PBE predicts that the (110) surface of NiCu (space group Pm-3m) (8.0 Å film) has a total magnetic moment per atom of 0.16 μB per atom.

PBE predicts that the (110) surface of Heusler VMn2Al (space group Fm-3m, no. 225) (10.1-Å-thick slab) (remark: doubtful) has a total magnetic moment per atom of 0.66 μB per atom.

r2SCAN predicts that the (110) surface of Mn2CoPd (space group P4/mmm, no. 123) (8.3-Å-thick slab) has a total magnetic moment per atom of 2.42 μB per atom.

PBEsol predicts that the (010) surface of CrNiTe2 (space group Imm2, no. 44) (11.4-Å-thick slab) has a total magnetic moment per atom of 0.83 μB per atom.